| crystal | system | functional | remark | quadrupole coupling eQVzz/h of ⁹¹Zr [MHz] |
|---|---|---|---|---|
| m-zirconia | Hf_{Zr}–Cl_{O}, charge 0, spin 1/2, on the O site with 3 Zr at a mean 2.09 Å, about C1 symmetry, nucleus: Zr with 7 O at 2.06 to 2.30 Å, 3.3 Å from the atom with the most spin | DD-PBE0 on HSE06 geometries | not checked against measurements | -20.7 |